Computed values

1. HN(CH3)2(a) → N(CH3)2(a) + H(a) on CoSi(100)-Co/Si: rev-vdW-DF2 (remark: this method missed its lab check) activation barrier relative to the adsorbed reactant 1.10 eV, transition-state energy relative to the gas-phase reactant -0.38 eV
2. N2O adsorbed on amorphous SiO2 with 4.1 Si-CH3 per nm², coverage 0.69 per nm², intact: ωB97M-V//r²SCAN+rVV10 (remark: not checked against measurements; one small patch, and a learned potential made the glass) energy of adsorption, negative when adsorption is favorable -0.33 eV
3. a single Mo adatom on Al(111), unreacted with the surface: r²SCAN+rVV10 (remark: this method missed its lab check) adsorption energy relative to the isolated gas-phase atom (positive = exothermic) 2.59 eV
4. unsupported 6-cation-layer ZrO2 (-111) slab cleaved from the monoclinic P21/c phase, bare slab, 2 Y_Zr + 1 V_O per 44 Å² cell, Y in the topmost cation layer: one-shot HSE06 on r²SCAN+rVV10 orbitals and geometries (remark: the same calculation in r2SCAN+rVV10 missed its lab check) segregation energy ΔE_seg (zero for Y at the film centre, negative = more stable) -0.986 eV per Y
5. 2×1 reconstruction of the Si0.5Ge0.5 (100) surface terminated with one hydrogen per dimerized atom, reaction Mo(CO)6 → Mo(CO)5* + CO, 10 Pa gas pressure, 1.22 nm² cell: transition-state theory on rev-vdW-DF2//r²SCAN+rVV10 (remark: this method missed its lab check on sticking probabilities; one random arrangement of the alloy) k_B T² d ln k/dT for the reaction from the adsorbed state at 250 °C 1.34 eV, log10 of the rate constant from the adsorbed state in s⁻¹ at 250 °C 0.8, log10(k_rev/s⁻¹) at 250 °C 5.1, log10 of the reaction probability per surface collision at 250 °C -13.5
6. distorted cubic TaN(100) without adsorbates, surface N atom (bonded to 4 Ta, and to Si of the adsorbate; 0.3 Å above the adsorbate-free surface's top heavy atom) beside intact adsorbed SiMe2(NMe2)2, adsorbate coverage of 0.65 per nm²: PBEsol ΔSCF on r²SCAN+rVV10 geometries (remark: its lab check passed, but had no case like this; the thin slab distorts; the surface is metastable, as it has a lower form; partly dissociated, with a bond stretched by over 18%; the slab is probably too thin, so it may be 0.4 eV off) N 1s core-level binding energy relative to E_F (calibrated against one experimental peak) 398.27 eV, N 1s BE shift from the substrate signal -0.37 eV
7. TiO2(101) (anatase, clean surface), ordered monolayer of the thiol C6H6S (R-SH → RS* + H*, R = phenyl, H* on a surface anion), 2-molecule cell, 5.17 molecules/nm²: rev-vdW-DF2 ⟨N_bonds⟩ (molecule–surface) 1 per molecule, mean S_ads–Ti_surf bond length 2.43 angstrom
8. O(2×1)/Mo(110) with threefold-hollow adsorption at θ_O = 0.5, surface Mo atom (bonded to 2 O and 10 Mo, and to Cl of the adsorbate; 1.1 Å below the adsorbate-free surface's top heavy atom) beside reacted BCl3 (split into BCl2 (on Mo and O) and Cl (on Mo)), adsorbate coverage of 0.89 per nm²: RPBE ΔSCF on r²SCAN+rVV10 geometries (remark: its lab check passed, but had no case like this; other products may be lower) Mo 3d5/2 core-level binding energy relative to E_F (calibrated against one experimental peak) 228.29 eV, Mo 3d5/2 BE shift from the substrate signal 0.40 eV
9. gaseous Zr(MeCp)2⁻, quartet, anion of: bis(methylcyclopentadienyl)zirconium: PBE0-D3(BJ)//ωB97X-D3(BJ) electronic energy of the doublet relative to the quartet 0.39 eV
10. B1 MgO, Mg-site vacancy complexed with a Mg-site vacancy, ground-state structure at each charge state q: HSE06 (remark: the pair may not be bound; an unsure charge correction; not checked against measurements) rate of change with pressure of E_T − E_V for the (-2/-3) level 24 meV/GPa, shift per unit pressure of the (-2/-3) trap depth measured from the conduction band edge, E_C − E_T 41 meV/GPa
11. bare W(110), reaction Hf(MeCp)2Me(OMe) → C14H19HfO* + H* (by C-H scission; Hf(MeCp)2Me(OMe) = methoxo(methyl)bis(methylcyclopentadienyl)hafnium) at a full inhibitor layer of trimethoxy(propyl)silane (bound by Si(nPr)(OMe)3 → SiC5H13O2* + CH2O* + ½ H2; 2.0 per nm²), 1.48 nm² cell, gas at 10 Pa: transition-state theory on rev-vdW-DF2//r²SCAN+rVV10 (remark: not checked against measurements; a product has no bond to the surface, and might desorb; assumes that the H is carried off; the reference layer relaxed to a lower form; with estimated vibrations) log10(r_net / s⁻¹) per site at 150 °C, competing reactions neglected -14.5, log10(r_net / s⁻¹) per site at 250 °C, competing reactions neglected -12.5, log10(r_net / s⁻¹) per site at 350 °C, competing reactions neglected -11.2
12. amorphous In-Ga-Zn-O (In:Ga:Zn = 3:1:2), O atom (bonded to 3 In and 1 Zn at 1.96 to 2.18 Å), quenched sample no. 1, free of defects: LAK on r²SCAN geometries (remark: such values missed their lab check; a learned potential made the glass) nuclear quadrupole coupling constant C_Q of ¹⁷O 3.00 MHz
13. amorphous carbon-doped silicon oxide (SiCOH) with a methyl/Si molar ratio of two thirds (represented by Si27C18O45H54), one N2 molecule, one amorphous cell, at the diffusion path's bottleneck, nearest atom 1.8 Å from its center in the gas-free matrix, minimum penetrant–matrix distance N–H 2.45 Å: r²SCAN+rVV10 (remark: not checked against measurements; the glass is a bond-switching model; the gas only turns or shifts at the saddle; the top is approximate, as no saddle converged) energy barrier for permeation from the gas phase to the highest saddle point on the most favourable path through the glass 0.15 eV, bottleneck energy of the easiest diffusion path through the glass, relative to the most stable site 0.39 eV, ΔZPE (permeation barrier) 0.03 eV
14. interstitial oxygen just below the silicon-terminated (111) surface of C54-phase TiSi2, axes a < b < c, 1.5 O atoms/nm², most stable site up to 2.15 Å deep: r²SCAN+rVV10 on rescaled rev-vdW-DF2 geometries (remark: the same calculation in rev-vdW-DF2 missed its lab check on pure metals; the clean surface is partly reconstructed) reaction energy for H2O(g) → O(absorbed) + H2(g) (negative if exothermic) 0.65 eV, energy relative to the O adatom 1.82 eV
15. the aqueous equilibrium [Cd(HO2)2(H2O)5] + HO2⁻ ⇌ [Cd(HO2)3(H2O)2]⁻ + 3 H2O, ligand, in any protonation state: peroxide: PBE0-D3(BJ)/SMD//B3LYP-D4 with 12 explicit outer waters (remark: the same calculation in ωB97M-V/SMD missed its lab check; the method's mean absolute error on like measurements is 2.2 log units) log K for binding at 25 °C 0.1
16. Si-Ge bond breaking by F⁻(aq) in SiGe modeled as a SiF3-GeH3 cluster, 3 additional explicit water molecules, 1 M etchant, associative mechanism: LC-ωPBE-D3(BJ)/SMD//B3LYP-D4 (remark: this method missed its lab check) Gibbs free energy change at 25 °C from the separated reactants to transition state 4 (in which 2 H transfers occur) 27.5 kJ mol⁻¹, relative Gibbs energy of the post-reaction complex (25 °C, separated reactants as zero) -106.7 kJ mol⁻¹
17. single Cu atom inserted into an amorphous SiCN:H network with 39 at.% H, charge q = +1, E_F − E_VBM = E_g/2, mean of the per-cell minimum-energy sites: HSE06 on r²SCAN geometries (remark: not checked against measurements; the glass is a bond-switching model; the glass settled further in some cells) E_sol (ref. free Cu atom) -1.42 eV
18. gaseous Y(NEt2)3: PBE0-D3(BJ) d(Y-N), centre to ligand 2.173 angstrom, IAO charge on the central Y 1.18 e, Bader partial charge on the Y centre 2.09 e
19. amorphous In-Ga-Zn-O (In:Ga:Zn = 4:2:3), O atom (bonded to 1 In, 1 Ga and 2 Zn at 1.87 to 2.20 Å), quenched sample no. 4, free of defects: r2SCAN (remark: such values missed their lab check; a learned potential made the glass; the sign means little, as η is near 1) nuclear quadrupole coupling constant C_Q of ¹⁷O -2.13 MHz, EFG asymmetry parameter η 0.98
20. MoOCl4* → MoOCl3* + Cl* on O-precovered, Si-terminated tetragonal MoSi2(112) (12.1 O/nm²), surface cell area 1.24 nm²: RPBE//rev-vdW-DF2 (remark: this method puts whole depositions too far uphill; the surface itself rearranges; an adsorbed state may be short-lived; it may split as it lands; the layer has a lower arrangement that the search missed; may include a further rebuilding of the surface; the products may have a lower form, or attract) reaction energy relative to isolated adsorbed species, without coadsorbate interactions 0.37 eV
21. the reaction AlH(CH3)F* → AlH(CH3)* + F* on Al-terminated RuAl(100): r²SCAN+rVV10//rev-vdW-DF2 (remark: this method puts whole depositions too far uphill) reaction energy relative to isolated adsorbed species, without coadsorbate interactions 0.98 eV
22. gaseous As(OH)3, name: trihydroxyarsine: r²SCAN-D4//ωB97X-D3(BJ) (remark: not checked against measurements) vertical ionization energy 10.36 eV, adiabatic IE 9.56 eV, adiabatic EA with the anion optimized to a complex of weakly interacting fragments 0.48 eV, negative-ion vertical detachment energy (ion made up of loosely held fragments) 1.55 eV
23. CH2C* → CH2* + C* on Al-terminated θ-CuAl2(001): RPBE//rev-vdW-DF2 (remark: not checked against measurements) reaction energy relative to isolated adsorbed species, without coadsorbate interactions -0.15 eV
24. InP(110) slab, initially bare, with H surface coverage of 12.2 atoms per square nanometre, 1.47 nm² surface cell: r²SCAN+rVV10 (remark: a rebuilt layer, which a real surface needn't reach; this method missed its lab check on level shifts) vacuum level offset between the modified and unmodified surfaces (modified minus unmodified), referenced to the bulk-like region of the slab -0.51 eV
25. bare ruthenium (0001) substrate, band of the rock of CH3 bonded to N (the highest in wavenumber of 3 such; one mode per cell) at the reacting site before the step NMe2* + H* → HNMe2 (earlier: HNMe2 dissociates at a bond to H), cell area 1.0 nm²: r²SCAN+rVV10 (remark: such values missed their lab check in r2SCAN+rVV10) harmonic vibrational frequency 1208 cm⁻¹, ν̃_harm with H replaced by ²H 1057 cm⁻¹
26. monolayer PtSe2 on a polar monolayer of α-In2Se3-type Ga2Se3, 1×1 on 1×1 cells, the polar layer strained to fit, the polar layer's dipole away from PtSe2, which lies on its sixfold side: HSE06 on r²SCAN+rVV10 geometries (remark: not checked against measurements) computed band-gap energy 1.4 eV
27. an isolated pair of neutral Cu and Xe atoms, lowest electronic state found, head-on collision, by centre-of-mass energy: scalar-relativistic Hartree-Fock (remark: not checked against measurements) distance of closest approach at 1 eV 2.504 angstrom, distance of closest approach at 3 eV 2.039 angstrom, distance of closest approach at 10 eV 1.687 angstrom, distance of closest approach at 30 eV 1.401 angstrom, distance of closest approach at 100 eV 1.113 angstrom, distance of closest approach at 300 eV 0.881 angstrom
28. the gas-phase reaction Ru(tmm)(CO)2 + SiH(OSiH3)3 → RuH(Si(OSiH3)3)(tmm)(CO)2, second reactant: a molecular model of a hydride; surface modeled: silica; tmm: trimethylenemethane: ωB97X-D3(BJ) (remark: a species has a lower, rearranged form; the bond is only partly broken in the product) 298 K reaction entropy at 1 bar -201.1 J/(mol K), ΔZPE of reaction 5.7 kJ mol⁻¹
29. monoclinic HfO2, interstitial Ta, charge 0, spin 1/2, about C1 symmetry, nucleus: Hf with 7 O at 2.04 to 2.26 Å, 3.78 Å from the atom with the most spin: PBEsol on HSE06 geometries atomic spin population (Voronoi partitioning) 0.005 electrons
30. mono-Cl-terminated Ge(100)-(2×1) (one Cl bonded to each dimer atom), etch step (*Ge)2(*GeCl)GeCl + H(g) → (*Ge)2GeHCl + *GeCl• (H• breaking the Ge-Ge dimer bond), 1.28 nm² surface cell: rev-vdW-DF2//r²SCAN+rVV10 (remark: not checked against measurements; the radical is already chemically bound) E_ads before reaction (negative = bound) -0.68 eV
31. amorphous In-Ga-Zn-O (In:Ga:Zn = 2:3:1), Zn atom (bonded to 4 O; 3.99 Å from the defect) at interstitial H (charge +1; as a hydroxyl; nearest metals In at 2.7 Å, In at 2.8 Å, In at 2.9 Å, In at 2.9 Å and In at 3.0 Å): r2SCAN (remark: not checked against measurements; a learned potential made the glass; without the cell's charged background, about 0.2 eV higher per unit of positive charge; with the core hole its sign may differ) initial-state Zn 1s core-level binding energy shift relative to the Zn average in the defect-free film 0.35 eV, defect-induced initial-state shift in the Zn 1s binding energy of the same atom 0.07 eV
32. aqueous [Ti(C6H5O7)(OH)(H2O)2], octahedral, singlet, ligand bound by 1 alcohol O and 2 carboxyl O, protonated at carboxyl O; ligand, in any protonation state: citrate: ωB97M-V/SMD//B3LYP-D4 with 12 explicit outer waters summed IAO partial charge of the outer waters 0.19 e